Computed values

* Si (Fd3̄m, no. 227), cleavage along a (100) plane doped with In at Si sites, 1.69 In per nm² or 1 per 4 primitive cells of the plane, neutral cell, cut between atomic planes 1.36 Å apart: r2SCAN+rVV10 on r2SCAN geometries (remark: not checked against measurements) change in relaxed work of separation per In atom (bulk-to-surface segregation energy, negative if embrittling) -1.53 eV, relative change in relaxed cleavage energy compared with the pristine crystal -12.9 %, relaxed work of separation W_sep (both surfaces combined) 2.79 J/m2
* AlN (P63mc), cleavage through a sheet of In on Al sites in the (10-10) plane, wurtzite structure, 1.62 In per nm² or 1 per 4 primitive cells of the plane, neutral cell, cut between atomic planes 1.79 Å apart, with Al and N outermost on both sides: PBEsol on rescaled r2SCAN geometries (remark: not checked against measurements; may depend on the slab's thickness) change in relaxed work of separation per In atom (bulk-to-surface segregation energy, negative if embrittling) -0.73 eV, relative change in relaxed cleavage energy compared with the pristine crystal -4.0 %, relaxed work of separation W_sep (both surfaces combined) 4.50 J/m2
* Au (Fm-3m), cleavage through a sheet of In on Au sites in the (111) plane, 3.39 In per nm² or 1 per 4 primitive cells of the plane, neutral cell, cut between atomic planes 2.38 Å apart: PBEsol on rescaled r2SCAN geometries (remark: the same calculation in r2SCAN missed its lab check) change in relaxed work of separation per In atom (bulk-to-surface segregation energy, negative if embrittling) -0.57 eV, relative change in relaxed cleavage energy compared with the pristine crystal -15.7 %
* Cu (Fm3̄m, no. 225), cleavage along a (111) plane doped with In at Cu sites, 4.52 In per nm² or 1 per 4 primitive cells of the plane, neutral cell, cut between atomic planes 2.06 Å apart: RPBE on rescaled r2SCAN geometries (remark: the same calculation in r2SCAN missed its lab check) change in relaxed work of separation per In atom (bulk-to-surface segregation energy, negative if embrittling) -1.07 eV, relative change in relaxed cleavage energy compared with the pristine crystal -33.0 %